First-principles data

With RPBE//rev-vdW-DF2, we obtain for Ni(PF₃)₄* on Al-terminated Ni₂Al₃(101̄1) (remark: the same calculation in rev-vdW-DF2 missed its lab check) an adsorption energy (negative if bound) of 0.20 eV and a formation energy (against Ni(s), HF(g), PH3(g) and H2(g)) of -5.31 eV.
Calculations on the reaction Si-O + CH3OH → Si-OCH3 + H-O of one molecule with one Si-O bond in Si₄₂C₁₀O₆₄ model of amorphous silicon oxycarbide containing 9 at.% carbon and no hydrogen (mean from a sample of 3 typical bonds) with r2SCAN+rVV10 (remark: this method missed its lab check on reaction energies; the glass is a bond-switching model) yield a reaction energy (from the free gas and the empty glass, negative if favourable) of 0.60 eV.